Computed values

| Compound | Space group | Case | Theory | Remark | Result | observed |
|---|---|---|---|---|---|---|
| CNNaS | Pnma | (110) surface plane, d_slab = 9.6 Å | DFT-LDA | - | conduction band minimum below the vacuum level 2.11 eV | - |
| As2Fe4Sc | P4_2/mnm | - | GGA-PBEsol | - | bulk elastic modulus 172 GPa | - |
| As2Be2LiNa | P-3m1 | (11-20) surface plane, d_slab = 7.6 Å | DFT-LDA | doubtful: it includes the strain energy of another functional's geometry | surface energy per unit area 0.74 J/m^2 | - |
| Cl6Cu2Te | R-3 | - | SevenNet-0+D3(BJ) (machine-learned potential) | - | bulk elastic modulus 18 GPa | - |
| Ca4InSb | P4/mmm | - | r²SCAN | - | ΔHf -0.74 eV atom⁻¹ | - |
| NbSe2 (niobium diselenide) | P-6m2 | - | HSE12s | - | D(E) averaged from about 0.4 eV below to about 0.4 eV above EF 0.667 states/eV per atom | - |
| Fe8Pt | I4/mmm | (100) surface plane, d_slab = 4.3 Å | GGA-PBEsol | - | surface energy per unit area 2.85 J/m^2 | - |
| La2AuCu4Si3 | C222 | Al substituting for Si (5-fold site), 1 in 9 | r²SCAN | - | substitutional energy 0.61 eV | - |
| C2TiZr2 | C2/m | (010) surface plane, d_slab = 9.3 Å | PBEsol+DMFT | - | maximum long-time d-shell magnetic moment in the paramagnetic phase 0.104 μB; maximum instantaneous local moment of a d shell 1.547 μB; effective mass enhancement 1.063 | - |
| Cu2O2Sr | I4_1/amd | Te_Cu, on 1 of 12 sublattice sites | HSE | doubtful: a missing or small moment may come from starting with too little spin, or none | calculated width of the largest electronic gap close to EF 1.825 eV; calculated energy of the lowest unoccupied state relative to the highest occupied state 0.000 eV; net spin magnetisation per cell 0.000 μB; maximum local spin moment 0.000 μB | undoped Cu2O2Sr (I41/amd): band gap = 3.3 eV (298 K) |
| K2PbSSe | P21/m | (010) surface, 4.3 Å film | optB88-vdW | - | ionization potential (IP) 3.80 eV | - |
| Pd7SnP2Te2 | I4/mmm | Cl substituting for Te, 1 in 4 | r²SCAN+SOC | doubtful: the average over energy may be far from the value at the Fermi level itself, and can even change the other way | D(E) averaged from about 0.4 eV below to about 0.4 eV above EF 0.384 states/eV per atom | - |
| L10 IrTa | - | - | revTPSS | - | D(E) averaged from about 0.4 eV below to about 0.4 eV above EF 0.733 states/eV per atom | - |
| RbKNaSb | P-3m1 | - | MACE-MPA-0 (machine-learned potential) | - | atomic volume 40.5 Å³/atom | - |
| Tl2O (thallium(I) oxide) | R-3m | free-standing 2D crystal, 4-layer | r²SCAN+rVV10 | - | ionization potential (IP) 4.88 eV | - |
| Ag3Al | C2/c | neutral Al_Ag (next to 9 Ag and 3 Al), periodic cell with 32 atoms | r²SCAN | - | average nearest-neighbor outward relaxation at the defect site -0.024 Å; maximum host-atom displacement 0.102 Å | - |
| Ra2LuMoO6 | Fm-3m | (110) surface, 11.8 Å film | r²SCAN | - | surface energy per unit area 1.33 J/m^2 | - |
| Sr3Au2Sn4 | C2/m | - | HSE | - | D(E) averaged from about 0.4 eV below to about 0.4 eV above EF 0.326 states/eV per atom | - |
| S4TaZr | P2/m | neutral V_Zr, periodic cell with 24 atoms | DFT-LDA | - | D(E) averaged from about 0.4 eV below to about 0.4 eV above EF 0.170 states/eV per atom | - |
| stannite copper cadmium tin selenide | I-42m | N_Se, on 1 of 16 sublattice sites | r²SCAN | - | unit-cell parameter a 5.767 Å; lattice parameter c 11.38 Å; avg. dopant–NN distance (4 neighbors) 2.030 Å; change in average atomic volume -3.673 % | - |
| Ca5Ga2In | Fmmm | neutral In_i, periodic cell with 32 atoms | r²SCAN-L | - | D(E) averaged from about 0.4 eV below to about 0.4 eV above EF 0.706 states/eV per atom | - |
| HfNiSi3Ti | Amm2 | (010) surface plane, d_slab = 7.4 Å | optB86b-vdW | doubtful: it includes the strain energy of another functional's geometry | surface energy per unit area 1.95 J/m^2 | - |
| Al5As25B5Ga13Si2 | Cm | middle impurity pair | GGA-PBEsol | doubtful: the reference from which the result counts may be unsound | energy of the pair relative to the two isolated defects 0.305 eV | - |
| Au4InSnSb2 | I4/mmm | Ag substituting for Au (next to 2 In, 2 Sb and 2 Sn), 1 in 16 | HISS | - | D(E) averaged from about 0.4 eV below to about 0.4 eV above EF 0.396 states/eV per atom | - |
| Ca4In3Mg | R-3m | - | mBEEF | doubtful: it includes the strain energy of another functional's geometry | ΔHf -0.44 eV atom⁻¹ | - |
| Cu8Mg3Y | Cm | Ni_Cu (site 1 of 4), on 1 of 24 sublattice sites | GGA-PBEsol | - | substitutional energy -0.25 eV | - |
| Ga2In5N7 | I-4m2 | As_N (site 1 of 4), As doping level: 7.14% | r²SCAN | - | unit-cell parameter a 3.482 Å; lattice parameter c 34.56 Å; avg. dopant–NN distance (4 neighbors) 2.471 Å; change in average atomic volume 4.701 % | - |
| V5RuSi2 | P-4m2 | Al substituting for Si, 1 in 8 | MS1 | - | D(E) averaged from about 0.4 eV below to about 0.4 eV above EF 0.583 states/eV per atom | - |
| Mo2GaC MAX phase | P63/mmc | Na substituting for Mo, 1 in 16 | GGA-PBEsol | - | substitutional energy 1.55 eV | - |
| Br2ClIPdRb2 | Amm2 | - | r²SCAN | - | bulk elastic modulus 11 GPa | - |
| YScIn2N4 | P2/m | neutral N vacancy (next to 3 In, 2 Sc and 1 Y), 32-atom cell | HSE | doubtful: the k-mesh, or the interpolation on it, may be too coarse | net spin magnetisation per cell 0.000 μB; maximum local spin moment 0.000 μB | - |
| Al3As3InP | Pm | - | DFT-LDA | - | excess enthalpy over a mechanical mixture of Pmm2 InAl3As4 and Pmm2 InAl3P4 3.135 meV/atom | - |